Task: estimate the r²SCAN result for zinc diffusion along the CSL heterointerface of Rh(111) and O-terminated low-quartz SiO2(0001) (13:4 heterointerface supercell, azimuthal angle 13.9°, misfit strain of -1.5% and -1.5% accommodated in SiO2) (remark: this method missed its lab check; an idealized interface).
Answer: excess energy of Zn on a substitutional site over the most favorable Zn configuration there 0.00 eV, energy difference between the substitutional Zn–vacancy pair on Rh sites and the most stable state of Zn there 0.50 eV and Zn interstitial(cy) energy relative to the Zn ground-state configuration there 0.26 eV